DFT-HSE06 run on zinc-blende GeSi [F-43m], B on Ge's site (remark: not checked against measurements) finished: q_max (stable charge states) = 0.00 e, lower end of the stable charge-state range = -1 e
DFT-HSE06 run on ceria (CeO2) [Fm-3m], cerium-site barium finished: q_max (stable charge states) = 2 e, lower end of the stable charge-state range = -2 e
r2SCAN with HSE06 band edges run on beta-Ga2O3 [C2/m], W on Ga's site, on the 4i site with 6 O neighbours at a mean 2.00 Å finished: q_max (stable charge states) = 3 e, lower end of the stable charge-state range = 0.00 e
DFT-HSE06 run on 3R-MoS2, molybdenum-site carbon finished: q_max (stable charge states) = 0.00 e, lower end of the stable charge-state range = -2 e
r2SCAN with HSE06 band edges run on monoclinic Al7 N8 Sc1 [Cm], molybdenum interstitial, chemically ordered alloy (remark: a lower state may be missing; a further charge may be stable) finished: q_max (stable charge states) = 5 e, lower end of the stable charge-state range = 0.00 e
DD-RSH-CAM run on 4H-SiC, silicon-site gadolinium, substitutional site 2a, coordination number 4 with C ligands, mean bond length at the site 1.88 Å (remark: this method missed its lab check) finished: q_max (stable charge states) = 1 e, lower end of the stable charge-state range = -1 e
DFT-HSE06 run on diamond cubic Si [Fd-3m], manganese interstitial (remark: a lower state may be missing; this method missed its lab check) finished: q_max (stable charge states) = 2 e, lower end of the stable charge-state range = 0.00 e
r2SCAN+rVV10 with HSE06 band edges run on 2H-MoSe2 [P63/mmc], molybdenum-site boron (remark: a charge may not be stable; this method missed its lab check) finished: q_max (stable charge states) = 1 e, lower end of the stable charge-state range = -2 e
DFT-HSE06 run on H-adatom–W-vacancy complex in a free-standing 2H-WSe2 monolayer (remark: a charge is only barely stable) finished: upper end of the range of stable charges = 1 e, lowest accessible stable charge state q = -2 e
DD-RSH-CAM run on orthorhombic Hf1 O4 Zr1 [Cmmm], zirconium-site arsenic (remark: this method missed its lab check) finished: q_max (stable charge states) = 1 e, lower end of the stable charge-state range = -1 e
DD-RSH-CAM run on cubic AlP, tungsten interstitial (remark: a lower state may be missing; a charge may not be stable; this method missed its lab check) finished: q_max (stable charge states) = 3 e
DFT-HSE06 run on zinc-blende InAs [F-43m], Te on As's site (remark: a further charge may be stable; this method missed its lab check) finished: q_max (stable charge states) = 1 e, lower end of the stable charge-state range = 0.00 e
DFT-HSE06 run on monoclinic Al7 Ga1 N8 [Cm], aluminum-site beryllium, alloy with ordered site occupancy, 4b crystallographic site with 4 adjacent nitrogen atoms, 1.89 Å away on average (remark: a further charge may be stable; not checked against measurements) finished: q_max (stable charge states) = 0.00 e, lower end of the stable charge-state range = -1 e
dielectric-dependent range-separated hybrid r2SCAN run on substitutional defect Bi_Cl in an unsupported BiOCl sheet one monolayer thick (remark: a further charge may be stable) finished: upper end of the range of stable charges = 2 e, lowest accessible stable charge state q = -2 e
r2SCAN with HSE06 band edges run on cubic ZnSe, oxygen interstitial (remark: a further charge may be stable; a lower state may be missing) finished: q_max (stable charge states) = 0.00 e, lower end of the stable charge-state range = -2 e
DD-RSH-CAM run on wurtzite InN [P63mc], W on In's site (remark: a further charge may be stable; this method missed its lab check) finished: q_max (stable charge states) = 3 e, lower end of the stable charge-state range = 0.00 e
r2SCAN with HSE06 band edges run on bixbyite In2O3 [Ia-3], Rh on In's site, on the 8a site with 6 O neighbours at a mean 2.18 Å (remark: the carriers may be the host's own; a charge may not be stable; a further charge may be stable) finished: q_max (stable charge states) = 3 e
DFT-HSE06 run on zinc-blende InP [F-43m], phosphorus-site fluorine (remark: a lower state may be missing) finished: q_max (stable charge states) = 2 e
DD-RSH-CAM run on tetragonal Ge1 Si3 [P-4m2], silicon-site molybdenum, ordered alloy, Wyckoff 1c, site NN: 4 Si, d_avg = 2.36 Å (remark: a charge may not be stable; this method missed its lab check) finished: q_max (stable charge states) = 0.00 e, lower end of the stable charge-state range = -1 e
DFT-HSE06 run on c-BN, boron-site tin (remark: a lower state may be missing; a further charge may be stable; this method missed its lab check) finished: q_max (stable charge states) = 1 e, lower end of the stable charge-state range = 0.00 e
DD-RSH-CAM run on tetragonal Hf1 O2 [P42/nmc], oxygen-site boron finished: q_max (stable charge states) = 5 e, lower end of the stable charge-state range = -3 e
DFT-HSE06 run on cubic GaAs, lithium interstitial (remark: a lower state may be missing; this method missed its lab check) finished: q_max (stable charge states) = 1 e, lower end of the stable charge-state range = 0.00 e
DFT-HSE06 run on monoclinic ZrO2 [P21/c], oxygen-site boron, Wyckoff position 4e, coordinated by 3 Zr and 1 O at an average distance of 2.21 Å (remark: a further charge may be stable) finished: q_max (stable charge states) = 5 e, lower end of the stable charge-state range = -3 e
DD-RSH-CAM run on α-SnO [P4/nmm], Si on O's site (remark: a further charge may be stable; a charge may not be stable; this method missed its lab check) finished: q_max (stable charge states) = 0.00 e, lower end of the stable charge-state range = -2 e